Calculated properties

C in Fd-3m, Al on C's site next to interstitial C, charge 0, spin 1/2, about C1 symmetry, nucleus: C with 4 C at 1.42 to 1.57 Å and 1 Al at 2.24 Å, 2.2 Å from the atom with the most spin / HSE06 / carbon-13 contact hyperfine coupling: 56.7 MHz / dipolar part of the ¹³C hyperfine interaction, (A∥ − A_iso)/2: 4.69 MHz / net spin within the atom's Voronoi cell: 0.034 electrons / Ns↑ − Ns↓ in the atom's PAW sphere: 0.008 electrons / spin-up minus spin-down p occupation in the atom's PAW sphere: 0.020 electrons
4H-carborundum, P-P pair (P_C–P_Si), 4H polytype, charge +1, spin 1/2, on the hexagonal site of C and the quasi-cubic site of Si, about Cs symmetry, nucleus: C with 1 P at 1.80 Å and 3 Si at 1.90 to 1.91 Å, 1.8 Å from the atom with the most spin / DD-PBE0 on HSE06 geometries (remark: this charge is never the stable one) / carbon-13 contact hyperfine coupling: 63.3 MHz / dipolar part of the ¹³C hyperfine interaction, (A∥ − A_iso)/2: 1.23 MHz / net spin within the atom's Voronoi cell: 0.034 electrons
α-quartz silicon(IV) oxide in P3221, #154, C-vacancy pair (C_Si–V_Si), charge -3, spin 1/2, about C1 symmetry, nucleus: C with 3 O at 1.20 to 1.35 Å, part of the defect, 8.78 Å from the atom with the most spin / HSE06 (remark: HSE06, which gave the structure, may spread the hole too far) / carbon-13 contact hyperfine coupling: 0.00 MHz / dipolar part of the ¹³C hyperfine interaction, (A∥ − A_iso)/2: 0.06 MHz / net spin within the atom's Voronoi cell: 0.000 electrons